With HSE06, we obtain for an O vacancy holding two H in amorphous In-Zn oxide (In:Zn = 1:3) (7 sampled sites that can trap electrons, Fermi level at the conduction band minimum) (remark: a learned potential made the glass; not checked against measurements) a percentage of sites whose stable charge state is +2 of 100 %.
With HISS, we obtain for missing oxygen atom in amorphous In-Zn oxide with an In-to-Zn atomic ratio of 2:1 (23 sampled sites that can trap electrons, Fermi level at the conduction band minimum) (remark: a learned potential made the glass; not checked against measurements) a percentage of sites whose stable charge state is +2 of 57 % and a percentage of sites whose stable charge state is 0 of 43 %.
With r²SCAN, we obtain for missing oxygen atom in amorphous In-Ga oxide with an In-to-Ga atomic ratio of 1:5 (32 sampled sites that can trap electrons, Fermi level at the conduction band minimum) (remark: a learned potential made the glass; not checked against measurements) a percentage of sites whose stable charge state is +2 of 69 % and a percentage of sites whose stable charge state is 0 of 31 %.
Calculations on an O vacancy occupied by two H in amorphous In-Ga-Zn oxide with In:Ga:Zn = 1:1:2 (8 sampled sites that can trap electrons, Fermi level at the conduction band minimum) with HSE06 (remark: a learned potential made the glass; not checked against measurements) yield a percentage of sites whose stable charge state is +2 of 88 % and a percentage of sites whose stable charge state is 0 of 12 %.
With r²SCAN, we obtain for an O vacancy occupied by two H in amorphous In-Ga-Zn oxide with In:Ga:Zn = 3:1:2 (7 sampled sites that can trap electrons, Fermi level at the conduction band minimum) (remark: a learned potential made the glass; not checked against measurements) a percentage of sites whose stable charge state is +2 of 100 %.
Calculations on an O vacancy holding two H in amorphous Ga-Zn oxide (Ga:Zn = 1:2) (7 sampled sites that can trap electrons, Fermi level at the conduction band minimum) with HSE06 (relaxed in HSE06) (remark: a learned potential made the glass; not checked against measurements) yield a percentage of sites whose stable charge state is +2 of 57 % and a percentage of sites whose stable charge state is 0 of 43 %.
Calculations on an O vacancy occupied by two H in amorphous In-Ga-Zn oxide with In:Ga:Zn = 1:4:1 (8 sampled sites that can trap electrons, Fermi level at the conduction band minimum) with r²SCAN (remark: a learned potential made the glass; not checked against measurements) yield a percentage of sites whose stable charge state is +2 of 88 % and a percentage of sites whose stable charge state is 0 of 12 %.
Calculations on an O vacancy occupied by two H in amorphous In-Ga-Zn oxide with In:Ga:Zn = 5:1:3 (6 sampled sites that can trap electrons, Fermi level at the conduction band minimum) with r²SCAN (remark: a learned potential made the glass; not checked against measurements) yield a percentage of sites whose stable charge state is +2 of 100 %.